Simulation summary

1. Ir(Me-amd) adsorbed on Al/Ir-terminated IrAl(110), Me-amd: N,N'-dimethylacetamidinate: optB88-vdW//rev-vdW-DF2 (remark: the same calculation in rev-vdW-DF2 missed its lab check) formation energy (reference phases: Ir(s), CH4(g), NH3(g), H2(g)) 4.38 eV
2. NH2 adsorbed on Ru(0001) precovered with 0.6 cymene per nm², 1.59 nm² cell, cymene: p-cymene: rev-vdW-DF2 (remark: this method missed its lab check on clean surfaces) formation energy referenced to gas-phase NH3 and H2 -0.68 eV
3. an interstitial O2 molecule in amorphous InGaZnO4 of low density (5.24 g/cm³), at a site beside a void where it rests at charge 0 as a triplet O2 molecule, with O bonded to no metal, and O bonded to no metal, Fermi level at the conduction band minimum, against O2 gas: DD-PBE0 (remark: a learned potential made the glass; not checked against measurements, and a related check on crystals missed; without dispersion; one site in one model) defect formation energy E^f[X^q] for q = 0 0.29 eV, defect formation energy E^f[X^q] for q = -1 -0.26 eV, defect formation energy E^f[X^q] for q = -2 -0.93 eV
4. C on Si's site near the interface of SiO2 on 4H-SiC(1-100), 2.0 Å into the 4H-SiC from interface 1, at a site bonded to 4 C, Fermi level at the VBM of 4H-SiC, against graphite and Si: r2SCAN (remark: one site in one model; not checked against measurements) E^f (q = +1) 4.21 eV, E^f (q = 0) 4.48 eV, E^f (q = -1) 6.98 eV, E^f (q = -2) 10.13 eV
5. Mo(CH3C(CH2)(CH3)N)((CH3)3CN) adsorbed on Mo(110): optB88-vdW//rev-vdW-DF2 (remark: the same calculation in rev-vdW-DF2 missed its lab check; a ligand is bound by another atom than usual) formation energy (reference phases: Mo(s), CH4(g), NH3(g), H2(g)) 2.78 eV
6. CHCHCCO adsorbed on the Ir(111) surface: optB88-vdW//rev-vdW-DF2 (remark: the same calculation in rev-vdW-DF2 missed its lab check) E_form (ref. CH4(g), H2O(g), H2(g)) 4.45 eV
7. CH adsorbed on Si-terminated CoSi2(111) precovered with 13.5 Si per nm², 1.12 nm² cell: rev-vdW-DF2 (remark: this method missed its lab check on clean surfaces) formation energy referenced to gas-phase CH4 and H2 0.82 eV, ΔE_ads relative to the clean surface (positive = weaker adsorption) -1.07 eV
8. SiCl3 adsorbed on the Co(0001) surface: RPBE//rev-vdW-DF2 (remark: the same calculation in rev-vdW-DF2 missed its lab check) E_form (ref. HCl(g), SiH4(g), H2(g)) -2.42 eV
9. Si monovacancy near the interface between SiO2 and Si(111), 0.9 Å into the Si from interface 1, at a site bonded to 1 O + 3 Si, Fermi level at the VBM of Si, against Si: r2SCAN (remark: one site in one model; includes a wider rearrangement of the stack; the carrier is trapped on other atoms nearby; a lower state of another sort isn't counted; not checked against measurements) E^f (q = -2) 5.13 eV
10. SiFCH3 adsorbed on Ni/Si-terminated NiSi(111): RPBE//rev-vdW-DF2 (remark: the same calculation in rev-vdW-DF2 missed its lab check) formation energy relative to CH4(g), SiH4(g), HF(g) and H2(g) -1.18 eV
11. interstitial H near the interface of amorphous Al2O3 on amorphous InGa3Zn2O8, 0.6 Å into the amorphous InGa3Zn2O8 from interface 1, bonded to 1 O at charge +1, bonded to 1 Zn at charge -1, Fermi level at the VBM of amorphous InGa3Zn2O8, against H2 molecules: HSE06 (remark: one site in one model; its depth differs with its charge; not checked against measurements) E^f (q = +1) -3.33 eV
12. cyclo[CCHCHCHCH] adsorbed on Rh(111) precovered with 9.9 O per nm², 1.01 nm² cell: RPBE//rev-vdW-DF2 (remark: the same calculation in rev-vdW-DF2 missed its lab check on clean surfaces; the layer rearranges into a higher form than its reference, and a lower one may exist; the search may have missed a lower arrangement of the layer) formation energy referenced to gas-phase CH4 and H2 8.28 eV, ΔE_ads relative to the clean surface (positive = weaker adsorption) 1.62 eV
13. F occupying the oxygen site in amorphous 5:1:6 In-Ga-Zn oxide, at an O site originally bonded to Zn at 2.02 Å, In at 2.14 Å, Zn at 2.24 Å, In at 2.36 Å, Fermi level at the conduction band minimum, against ½F2 and ½O2: r2SCAN (remark: a learned potential made the glass; not checked against measurements; one site in one model; the ion has left its site, so it's more like an interstitial near a neutral vacancy; in a larger cell the conduction band may take its electrons) defect formation energy E^f[X^q] for q = -1 0.11 eV
14. interstitial O in amorphous In-Ga oxide (In:Ga = 1:5), at a site where it rests at charge 0 as a peroxide ion, with O bonded to Ga at 1.95 Å, Ga at 1.98 Å, and O bonded to Ga at 1.92 Å, In at 2.58 Å, Fermi level at the conduction band minimum, against ½O2: DD-PBE0 (remark: a learned potential made the glass; not checked against measurements, and a related check on crystals missed; one site in one model) defect formation energy E^f[X^q] for q = 0 1.18 eV, defect formation energy E^f[X^q] for q = -2 -2.94 eV
15. F_O in amorphous In-Zn oxide (In:Zn = 2:1), at an O site originally bonded to Zn at 2.07 Å, Zn at 2.10 Å, In at 2.17 Å, In at 2.32 Å, Fermi level at the conduction band minimum, against ½F2 and ½O2: HISS (remark: a learned potential made the glass; not checked against measurements; one site in one model; includes a lasting rearrangement of the glass) defect formation energy E^f[X^q] for q = -1 0.92 eV
16. cyclo[C(CH3)(SiH2)CHCHCHCH]* on Si-terminated PtSi(011) (lattice axes b < a < c): r2SCAN+rVV10//rev-vdW-DF2 (remark: the same calculation in rev-vdW-DF2 missed its lab check) E_form (ref. CH4(g), SiH4(g), H2(g)) 4.75 eV
17. O2_i molecule in a-In-Ga-Zn-O at an In:Ga:Zn atomic ratio of 2:3:1, at a site beside a void where it rests at charge 0 as a triplet O2 molecule, with O bonded to no metal, and O bonded to Zn at 2.21 Å, Fermi level at the conduction band minimum, against O2 gas: HSE06 (remark: a learned potential made the glass; not checked against measurements, and a related check on crystals missed; without dispersion; one site in one model) defect formation energy E^f[X^q] for q = 0 1.91 eV, defect formation energy E^f[X^q] for q = -1 0.66 eV, defect formation energy E^f[X^q] for q = -2 0.15 eV
18. Mo(HCl)N on β-Mo2N(001) with both Mo and N atoms in the terminating layer: r2SCAN+rVV10//rev-vdW-DF2 (remark: the same calculation in rev-vdW-DF2 missed its lab check; some starts fell apart, so it may be short-lived) formation energy (reference phases: Mo(s), HCl(g), NH3(g), H2(g)) 0.66 eV
19. atomic P adsorbed on Si-terminated tetragonal MoSi2(112): rev-vdW-DF2 (remark: this method missed its lab check; the surface itself rearranges) formation energy referenced to gas-phase PH3 and H2 -1.13 eV
20. Cl occupying the oxygen site in amorphous 1:2:1 In-Ga-Zn oxide, at an O site originally bonded to Zn at 1.99 Å, In at 2.16 Å, Ga at 2.18 Å, In at 2.23 Å, Fermi level at the conduction band minimum, against ½Cl2 and ½O2: HSE06 (remark: a learned potential made the glass; not checked against measurements; one site in one model) defect formation energy E^f[X^q] for q = +1 2.00 eV
21. ZrCl2 adsorbed on Si-terminated ZrSi2(021) (axes c < a < b): rev-vdW-DF2 (remark: this method missed its lab check) energy of formation from Zr(s), HCl(g) and H2(g) -4.47 eV
22. MoO(OH)Cl2 adsorbed on Si-terminated Mo5Si3(110): r2SCAN+rVV10//rev-vdW-DF2 (remark: the same calculation in rev-vdW-DF2 missed its lab check; a bond is so stretched that an adsorbate may be little more than its pieces; some starts fell apart, so it may be short-lived) formation energy (reference phases: Mo(s), HCl(g), H2O(g), H2(g)) -4.12 eV
23. interstitial O near the interface of HfO2 on Si(001), 3.5 Å into the Si from interface 1, the upper (001) face of Si against HfO2, bonded to 2 Si at charge 0, Fermi level at the VBM of Si, against O2 molecules: r2SCAN (remark: one site in one model; not converged with the cell's size; not checked against measurements) E^f (q = 0) -3.20 eV
24. N occupying the oxygen site in amorphous 4:1:1 In-Ga-Zn oxide, at an O site originally bonded to In at 2.04 Å, In at 2.09 Å, In at 2.12 Å, Fermi level at the conduction band minimum, against ½N2 and ½O2: HSE06 (relaxed in HSE06) (remark: a learned potential made the glass; not checked against measurements, and a related check on crystals missed; one site in one model) defect formation energy E^f[X^q] for q = 0 4.59 eV, defect formation energy E^f[X^q] for q = -1 4.44 eV
25. O-vacancy defect near the interface of an amorphous HfO2 film on amorphous InGa3Zn2O8, 4.1 Å into the amorphous InGa3Zn2O8 from interface 1, at a site bonded to 1 Ga + 2 In, Fermi level at the VBM of amorphous InGa3Zn2O8, against O2 molecules: HISS (remark: one site in one model; not checked against measurements) E^f (q = +1) 0.36 eV, E^f (q = 0) 3.77 eV
26. COH on Si-terminated Mo3Si(110): r2SCAN+rVV10//rev-vdW-DF2 (remark: the same calculation in rev-vdW-DF2 missed its lab check) E_form (ref. CH4(g), H2O(g), H2(g)) 2.31 eV
27. an interstitial N2 molecule in amorphous Ga-Zn oxide (Ga:Zn = 1:5), mean over sites beside voids, Fermi level at the conduction band minimum, against N2 gas: HISS (remark: a learned potential made the glass; not checked against measurements; without dispersion) defect formation energy E^f[X^q] for q = 0 0.99 eV
28. O adsorbed on the Co/Si-terminated CoSi(100) surface with 15.4 preadsorbed Si atoms per nm², 1.17 nm² cell: r2SCAN+rVV10//rev-vdW-DF2 (remark: the same calculation in rev-vdW-DF2 missed its lab check on clean surfaces; the slab's lower magnetic state isn't used) formation energy referenced to gas-phase H2O and H2 -1.51 eV, ΔE_ads relative to the clean surface (positive = weaker adsorption) -1.06 eV
29. N occupying the oxygen site in amorphous 10:1:1 In-Ga-Zn oxide, at an O site originally bonded to In at 2.09 Å, In at 2.15 Å, In at 2.18 Å, Fermi level at the conduction band minimum, against ½N2 and ½O2: DD-PBE0 (remark: a learned potential made the glass; not checked against measurements, and a related check on crystals missed; a single hole may be bound too weakly; one site in one model) defect formation energy E^f[X^q] for q = 0 4.53 eV
30. one extra H2O molecule (intact or dissociated into two OH groups) in amorphous In-Ga-Zn-O (In:Ga:Zn = 3:2:1), mean over sites beside voids, Fermi level at the conduction band minimum, against water vapour: r2SCAN (remark: a learned potential made the glass; not checked against measurements, and a related check on crystals missed; without dispersion) formation energy (charge 0, as two hydroxyls) -1.16 eV, formation energy (charge 0, as a whole molecule) -0.57 eV
31. CH2OH adsorbed on Al/Co-terminated CoAl(110): rev-vdW-DF2 (remark: this method missed its lab check) E_form (ref. CH4(g), H2O(g), H2(g)) 0.82 eV
32. nitrogen adatom on the HfSi (210) facet terminated by Si (axis convention b < c < a): rev-vdW-DF2 (remark: this method missed its lab check) formation energy referenced to gas-phase NH3 and H2 -0.50 eV